Computed values

K2CdGeS4 in I-4 by DD-RSH-CAM => computed Eg 4.25 eV
ordered Sn₀.₅Ge₀.₅Se₂ in #65 by r2SCAN meta-GGA => computed Eg 0.00 eV
Pd-Au-In compound Pd₄AuIn in #2 by r2SCAN meta-GGA => computed Eg 0.00 eV
Na₂AuH₅ (sodium gold hydride) in #107 by rSCAN => computed Eg 1.16 eV